Relaxed structures from a DFT study of Fe on Ga's site near the interface of amorphous Al2O3 on amorphous InGaZnO4

They can include metastable forms and reference structures, such as a clean host or a free molecule. Learned potentials proposed many of the starting structures, and made any amorphous part.

A periodic cell (Al104FeGa39In40O316Zn40, charge -1, net moment 4 μB), relaxed in HSE06:
540
Lattice="11 11 0 -11 11 0 0 0 25.6374" pbc="T T T"
O -3.401 9.462 0.204
O 7.577 9.467 0.217
O 0.241 9.926 0.17
O 0.257 20.907 0.226
Ga -2.691 3.747 0.304
In 2.586 3.963 0.492
Fe -2.724 14.598 0.525
In 2.614 14.981 0.472
O -5.281 7.208 0.64
O 5.659 7.217 0.602
Zn -4.06 11.225 0.66
Zn 6.914 11.231 0.657
Zn -7.444 11.567 0.657
Zn 3.553 11.558 0.664
Ga -5.312 16.326 1.017
Ga -5.288 5.327 1.064
O -2.008 5.313 1.081
In -7.403 7.539 1.051
In 3.543 7.548 1.067
O 1.377 7.745 1.108
In -1.576 9.076 1.063
O 1.404 18.725 1.121
In -1.597 20.076 1.05
In -0.037 6.152 1.151
O -5.076 14.204 1.19
O 5.873 14.24 1.168
In 0.004 17.129 1.193
O 3.839 5.407 1.287
O -1.818 16.095 1.302
O 3.864 16.421 1.267
O -1.913 2.669 1.611
Zn -0.006 2.889 1.615
O -7.659 9.826 1.577
O 3.313 9.835 1.587
O -7.933 13.22 1.639
O 3.121 13.239 1.627
Zn 0.065 13.947 1.597
O 0.396 0.952 1.726
O 0.574 11.896 1.694
Zn -9.537 9.665 1.817
Zn 1.408 9.831 1.832
O -1.668 13.281 1.986
O 0.925 4.475 2.179
O 1.053 15.477 2.18
O -5.186 11.277 2.347
O 5.811 11.297 2.32
O -1.358 7.521 2.517
O -2.254 10.549 2.468
O 8.797 10.572 2.477
O -1.365 18.548 2.528
Ga -5.199 13.095 2.579
Ga 5.796 13.118 2.558
O -4.611 16.599 2.829
O -4.614 5.58 2.859
Zn -2.545 5.814 2.935
Ga -0.831 11.639 2.853
Zn -2.546 16.811 2.984
O -6.711 7.712 3.067
O 4.278 7.715 3.071
Ga 10.363 11.295 3.08
Ga -8.156 13.029 3.434
Ga 2.842 13.03 3.417
Zn -2.157 2.863 3.512
O 0.328 9.762 3.452
In -6.73 9.889 3.459
In 4.234 9.887 3.474
O 0.404 20.726 3.487
O 1.043 6.719 3.702
Zn -2.169 13.906 3.726
O 1.044 17.707 3.696
O 7.152 13.061 3.814
Ga -0.246 8.036 3.922
O -3.869 13.07 3.863
O -6.408 13.687 3.877
O 4.601 13.681 3.881
Zn -6.003 15.695 3.946
Ga 1.352 4.883 3.961
Zn 5.003 15.682 3.976
Ga 1.382 15.87 3.983
Ga -0.265 18.981 3.951
In -3.628 10.895 4.149
In 7.364 10.914 4.121
O -8.097 11.355 4.132
O 2.908 11.376 4.151
Zn 2.868 18.127 4.244
O -1.7 4.545 4.267
Zn 2.852 7.14 4.252
In -4.995 7.332 4.292
In 5.998 7.345 4.278
O 1.644 3.014 4.364
O -4.997 9.386 4.434
O 6.001 9.403 4.409
O 1.654 14.01 4.377
O -1.68 15.597 4.362
O -0.885 1.46 4.48
O 3.212 5.198 4.558
O -0.872 12.441 4.551
O 3.225 16.198 4.577
Zn 1.516 10.215 4.945
O -3.123 6.899 5.018
Zn -9.396 10.187 5.031
O -3.127 17.932 5.018
O -8.047 8.828 5.125
O 2.918 8.858 5.115
O 8.74 10.08 5.491
Ga -5.285 13.422 5.494
Ga 5.705 13.411 5.498
O -4.842 15.237 5.526
O 6.168 15.215 5.532
O -2.319 10.065 5.559
Zn 0.126 2.969 5.668
O -0.39 8.122 5.732
Zn 0.136 13.946 5.687
O -0.384 19.111 5.745
O 0.859 4.913 5.883
O 6.584 11.89 5.943
O 0.875 15.917 5.903
In -2.762 5.007 5.954
O -4.447 11.88 5.953
In -2.79 16.059 6.004
O -5.947 6.846 6.133
O 5.046 6.865 6.123
In 2.793 4.043 6.361
In 2.796 15.038 6.384
In -1.222 11.519 6.482
In 9.762 11.549 6.475
In -2.356 8.219 6.573
O -6.854 13.339 6.582
O 4.146 13.327 6.589
In -2.352 19.252 6.575
Zn 0.272 6.553 6.687
O -10.193 10.74 6.722
O 0.831 10.739 6.72
Zn 0.267 17.542 6.724
In -7.141 8.302 6.928
In 3.837 8.318 6.908
O -1.264 2.605 7.037
Zn 2.74 11.931 7.078
Zn -8.244 11.952 7.105
O -1.251 13.592 7.077
O 1.498 2.538 7.181
O 1.505 13.535 7.195
O -6.856 10.397 7.293
O 4.163 10.403 7.285
Zn -5.369 5.4 7.385
O -1.609 6.304 7.366
Zn -5.395 16.42 7.385
O -1.622 17.335 7.398
O 1.727 7.694 7.605
O 1.72 18.704 7.617
In -4.616 10.812 7.671
In 6.368 10.829 7.668
O -3.569 4.433 7.79
O -3.944 8.808 7.828
O 7.065 8.833 7.819
O -3.589 15.437 7.813
Ga 0.819 9.309 7.901
Ga 0.816 20.32 7.922
O 3.976 4.504 8.005
O 3.993 15.496 8.018
O 8.442 11.428 8.146
O -2.556 11.421 8.158
In -2.908 13.555 8.515
In 8.09 13.559 8.51
Ga -6.58 13.728 8.553
Ga 4.411 13.711 8.559
O -0.859 9.063 8.658
O -4.915 12.893 8.662
O 6.085 12.889 8.664
O -0.868 20.073 8.662
In 0.249 3.022 8.804
In 0.239 14.014 8.811
Zn -2.436 5.511 9.011
O -6.81 8.332 9.025
O 4.191 8.335 9.008
Zn -2.452 16.51 9.038
O -7.663 12.178 9.113
O 3.334 12.164 9.108
Ga -7.115 10.229 9.183
Ga 3.884 10.228 9.175
O -5.087 6.112 9.281
O 5.907 6.124 9.28
O 1.975 9.771 9.34
O -9.026 9.781 9.351
O -0.033 1.107 9.569
O -1.556 3.789 9.635
Zn 2.256 7.602 9.571
In -4.715 8.137 9.648
In 6.282 8.15 9.64
O -0.033 12.107 9.593
O -1.565 14.796 9.649
Zn 2.25 18.601 9.579
O -5.306 10.385 9.788
O 5.694 10.383 9.789
O 1.663 3.901 10.018
In -1.628 10.92 9.986
In 9.373 10.921 9.977
O 1.657 14.898 10.02
Ga -1.011 7.905 10.149
Zn -9.326 11.524 10.144
Zn 1.675 11.511 10.143
O -2.666 7.049 10.229
O -2.68 18.063 10.237
Ga -1.02 18.908 10.153
Ga 4.696 5.301 10.373
O 0.49 6.928 10.402
O -6.486 14.444 10.371
O 4.508 14.431 10.377
Ga 4.69 16.29 10.362
O 0.481 17.929 10.402
Zn -4.859 12.239 10.555
Zn 6.142 12.235 10.561
O -2.907 12.494 10.6
O 8.095 12.493 10.593
O 3.219 6.439 10.768
O 3.214 17.43 10.765
Ga 2.867 3.028 11.187
Ga 2.858 14.024 11.192
O -1.254 9.369 11.316
O -1.257 20.376 11.316
In 1.192 5.33 11.607
In 1.184 16.325 11.607
In -1.798 2.838 11.73
O -8.815 12.422 11.725
O 2.186 12.413 11.725
In -1.8 13.84 11.736
O -7.619 9.361 11.864
O 3.377 9.36 11.872
O -5.561 5.93 12.026
O 5.441 5.934 12.034
Zn -3.457 6.261 11.967
Ga -6.779 7.515 11.985
Ga 4.221 7.521 11.993
O -5.11 8.483 11.953
O 5.888 8.488 11.963
Zn -3.461 17.268 11.978
O -5.742 12.215 12.242
O 5.263 12.212 12.249
O -0.055 3.697 12.259
O -0.054 14.691 12.268
O -2.884 4.506 12.398
Zn -6.006 10.33 12.411
Zn 4.989 10.329 12.42
O -2.885 15.513 12.402
O 2.845 4.269 12.512
O 2.838 15.266 12.516
O -0.861 1.098 12.809
O -0.864 12.09 12.809
Ga 0.961 1.272 13.079
Ga -1.207 8.929 13.111
Ga 0.959 12.265 13.077
Ga -1.209 19.933 13.111
O -2.704 7.748 13.213
O -2.706 18.753 13.22
Zn 4.353 4.902 13.445
O 0.544 8.273 13.442
Ga -8.712 9.113 13.35
Ga 2.286 9.108 13.358
Zn 4.356 15.895 13.436
O 0.544 19.279 13.435
O 3.273 7.349 13.532
O 3.27 18.354 13.523
O 0.594 16.612 13.65
O 0.6 5.609 13.655
Ga -5.062 13.035 13.7
Ga 5.939 13.031 13.708
Ga -4.314 8.43 13.762
Ga 6.683 8.432 13.772
O -3.213 13.18 13.791
O 7.788 13.177 13.797
O 1.541 10.747 13.944
O -9.458 10.752 13.938
Al 0.06 3.994 14.041
O -5.126 14.837 14.028
O 5.877 14.835 14.027
Al -3.239 4.049 14.063
O -4.753 10.18 14.076
O 6.243 10.179 14.086
Al 0.067 14.993 14.053
Al -3.24 15.051 14.065
O 1.032 2.552 14.346
O 1.032 13.542 14.345
O -1.51 9.93 14.6
O 9.488 9.931 14.6
Al 0.653 6.973 14.667
Al 0.654 17.978 14.658
O -1.545 3.816 14.845
In -1.69 12.064 14.797
In 9.308 12.062 14.799
O -1.548 14.814 14.846
O -3.522 5.57 15.041
O -3.524 16.571 15.044
O -7.888 9.224 15.123
O 3.112 9.22 15.131
O -5.249 7.599 15.221
O 5.751 7.598 15.232
Al -7.348 7.501 15.334
Al 3.651 7.498 15.345
O 4.137 5.692 15.366
O -5.679 12.445 15.382
O 5.323 12.444 15.392
O 4.138 16.693 15.354
O -0.796 7.227 15.616
O -0.794 18.23 15.61
Al -9.047 10.432 15.682
Al 1.953 10.43 15.687
Al -4.809 10.927 15.676
Al 6.188 10.922 15.686
O 1.983 17.769 15.749
Al -5.16 5.673 15.825
O 1.982 6.765 15.759
Al -5.159 16.675 15.834
O 3.084 3.404 15.863
O 3.087 14.402 15.858
Al 1.413 2.528 16.1
O 0.679 4.267 16.147
Al 2.463 5.048 16.114
Al -2.362 6.485 16.067
Al -1.163 8.966 16.054
Al 1.418 13.525 16.098
O 0.681 15.268 16.12
Al 2.462 16.047 16.098
Al -2.355 17.483 16.062
Al -1.165 19.965 16.055
O -3.171 11.31 16.224
O 7.83 11.304 16.229
O -8.757 12 16.327
O 2.251 11.997 16.33
O -2.803 8.244 16.37
O 8.198 8.238 16.372
O 0.464 9.658 16.397
Al -6.394 13.753 16.429
Al 4.604 13.752 16.436
O 0.463 20.659 16.389
O -0.463 1.873 16.453
O -0.46 12.875 16.456
Al -1.159 3.574 16.667
Al -1.162 14.576 16.667
O -5.465 9.746 16.793
O 5.537 9.739 16.805
O -5.239 15.089 16.788
O 5.759 15.091 16.785
Al -4.486 8.211 16.927
Al 6.52 8.207 16.939
O -2.065 5.133 17.198
O -2.91 13.8 17.239
O 8.087 13.795 17.241
O -2.061 16.138 17.199
O -7.031 7.661 17.292
O 3.968 7.655 17.308
O -4.331 6.383 17.356
O -4.332 17.379 17.367
Al -3.703 4.306 17.624
Al -3.699 15.312 17.627
O -8.277 10.154 17.693
O 2.728 10.152 17.702
Al -6.808 9.309 17.843
Al -3.095 12.149 17.778
Al 7.905 12.143 17.781
O 2.537 5.214 17.883
Al 4.194 9.304 17.854
O -6.706 12.92 17.937
O 4.298 12.926 17.949
O 2.533 16.218 17.864
O 1.539 2.575 18.081
Al 0.985 9.578 18.112
O 1.544 13.58 18.073
Al 0.98 20.574 18.101
Al -8.369 12.048 18.159
Al 2.636 12.047 18.163
Al 2.744 17.879 18.338
Al 2.746 6.876 18.36
O -0.682 3.505 18.507
O -0.677 14.51 18.504
Al 1.148 4.309 18.628
O 1.379 7.938 18.575
O -0.799 9.094 18.596
O -4.51 11.532 18.645
O 6.491 11.524 18.648
Al 1.16 15.31 18.63
O 1.379 18.939 18.571
O -0.803 20.083 18.586
Al -0.109 1.789 18.661
O -4.266 8.487 18.706
O 6.748 8.483 18.717
Al -0.105 12.796 18.654
O -10.132 11.201 18.842
O 0.875 11.216 18.836
O -1.666 11.814 18.753
O 9.332 11.807 18.757
O 0.112 5.745 18.886
O 0.119 16.741 18.903
Al -3.793 6.779 19.139
Al -1.541 5.043 19.216
Al -1.534 16.034 19.239
Al -3.789 17.771 19.151
O -3.527 4.732 19.33
O -2.058 6.827 19.324
Al -0.307 7.432 19.281
O -3.523 15.724 19.337
O -2.054 17.817 19.347
Al -0.302 18.427 19.291
Al -5.887 12.496 19.476
Al 5.119 12.486 19.486
O -6.45 9.342 19.621
O 4.561 9.334 19.632
Al -1.519 10.311 19.666
Al 9.49 10.299 19.663
Al -4.621 9.959 19.786
Al 6.386 9.955 19.798
O 3.352 11.849 19.896
O -7.669 11.871 19.892
O 3.481 17.745 19.942
O 3.47 6.741 19.973
O 1.866 4.258 20.348
O -5.042 6.379 20.34
O 5.95 6.371 20.34
O 1.906 15.256 20.325
O 0.449 1.914 20.46
O -3.011 10.172 20.5
O 8.001 10.165 20.506
O 0.465 12.933 20.456
O -5.031 13.79 20.455
O 5.989 13.797 20.451
Al -6.141 7.764 20.73
Al -10.026 11.199 20.731
Al 0.969 11.213 20.725
Al 4.864 7.75 20.763
O 2.027 9.75 20.821
Al -4.853 15.606 20.787
Al 6.16 15.619 20.782
O -1.224 4.707 20.946
O -8.944 9.754 20.852
O -5.444 11.336 20.869
O 5.593 11.344 20.886
O 0.097 7.466 21.006
Al 3.735 10.409 20.957
Al -7.245 10.451 20.955
O -1.211 15.683 20.969
O 0.112 18.468 21.012
Al 2.951 5.472 21.073
O -0.569 10.405 21.097
Al 2.968 16.484 21.053
O -0.56 21.376 21.097
O -4.786 8.768 21.433
Al 1.299 3.009 21.474
O 6.22 8.774 21.45
Al 1.333 14.024 21.466
O 4.367 4.555 21.648
O 4.392 15.575 21.631
Al 0.064 5.78 21.815
Al 1.642 8.182 21.766
Al -4.416 12.635 21.822
Al 6.614 12.661 21.802
Al 0.084 16.774 21.835
Al 1.662 19.175 21.772
O -7.365 8.283 21.991
O 3.614 8.338 21.978
Al -3.415 9.617 22.128
Al 7.601 9.619 22.134
O 1.863 17.316 22.142
O 1.836 6.305 22.156
O -2.769 13.309 22.22
O 8.27 13.352 22.237
O -3.813 4.856 22.298
O -3.819 15.857 22.285
Al -2.127 4.207 22.393
Al -2.161 15.158 22.376
O -10.003 11.459 22.542
O 1.019 11.465 22.529
O -8.318 13.448 22.493
O 2.724 13.45 22.47
O 0.456 3.995 22.639
O 0.565 15.045 22.64
O 3.877 10.939 22.747
O -7.138 10.94 22.763
Al -0.398 10.255 22.878
Al -6.862 14.344 22.923
Al 4.164 14.362 22.9
Al -0.395 21.235 22.88
O -1.945 9.08 22.979
O 9.055 9.069 23
O -4.047 11.081 22.984
O 7.021 11.118 23.001
O -1.214 5.942 23.084
O -5.392 13.386 23.13
O 5.62 13.378 23.119
O -1.17 16.957 23.104
O 0.754 8.859 23.264
Al -8.537 11.854 23.31
Al 2.487 11.865 23.284
O 0.758 19.85 23.28
O 5.043 6.541 23.464
O -5.966 6.463 23.587
Al -6.85 7.929 23.62
Al 4.145 7.987 23.609
Al -4.421 5.768 23.699
Al -5.656 10.848 23.746
Al 5.368 10.88 23.712
Al -4.458 16.766 23.681
Al -1.714 7.47 23.754
Al -1.716 18.454 23.774
Al 8.698 12.722 23.853
Al -2.258 12.783 23.863
O -0.992 11.553 24.149
O -1.649 14.529 24.062
O -1.684 3.544 24.188
O -3.416 7.169 24.168
O -5.64 9.137 24.248
O 5.381 9.174 24.224
O 9.987 11.528 24.175
O -3.416 18.142 24.206
Al 0.099 3.929 24.327
Al 0.08 14.968 24.303
O 2.833 8.085 24.747
O -6.968 14.439 24.685
O 4.083 14.487 24.663
O 2.832 19.054 24.753
O 2.164 11.575 24.942
Al 1.038 8.417 25.011
O -8.865 11.531 24.966
Al -5.245 13.697 25.016
Al 5.731 13.661 25.017
O -4.478 15.616 25.035
Al 1.039 19.387 25.012
O -4.299 4.622 25.089
O 1 5.124 25.223
O -0.735 7.659 25.221
Al -4.429 8.229 25.175
Al 6.553 8.232 25.166
O -5.792 11.827 25.231
O 5.207 11.83 25.216
O -3.456 12.909 25.191
O 7.512 12.967 25.169
O 1.01 16.137 25.226
O 0.558 2.561 25.328
O 0.533 13.59 25.325
O -0.742 18.649 25.252
Al 0.428 0.739 25.49
Al 0.454 11.761 25.453
